Computed values

Task: estimate the DFT (PBE) result for Ge2N2O [Cmc21, orthorhombic].
Answer: calculated smallest direct gap 2.647 eV

Q: What does DFT (PBEsol) give for HfSnGe2O8 [P2/m]?
A: The calculated smallest direct gap is 1.364 eV.

Q: What does HSE06@PBE give for SnGe6Si3 [Cm, monoclinic] (under uniaxial strain of +1.2% in the [100] direction) (remark: doubtful: the step to a band edge, which was taken from another method's bands, may not hold here)?
A: The calculated smallest direct gap is 0.947 eV.

Q: What does mBJ give for Na2Bi2S3Se [Imm2, orthorhombic] (under uniaxial strain of -0.8% in the [001] direction) (remark: doubtful: the k-points may have missed a band edge, or a crossing of bands)?
A: The calculated smallest direct gap is 1.233 eV.

As measured, unstrained Si3N4 (γ, spinel, Fd-3m) has a band gap of 5.05 eV.
Q: What does HSE06@PBE give for willemite-II Si3N4 (+3% isotropic strain within the (001) plane)?
A: The calculated smallest direct gap is 5.438 eV.

Task: estimate the DFT (PBE) result for InGaPAs [P3m1, trigonal] (+1% isotropic strain within the (11-20) plane).
Answer: calculated smallest direct gap 0.245 eV

Task: estimate the HSE06@PBE result for Ga2Al2P3As [Pm, monoclinic].
Answer: calculated smallest direct gap 2.099 eV

When AlP (zincblende, F-43m) at ambient pressure is measured, the smallest direct gap is 3.63 eV (4 K, optical).
Q: What does PBE+D3 give for wurtzite AlP [P63mc, hexagonal] (pressure: 1 GPa)?
A: The calculated smallest direct gap is 2.448 eV.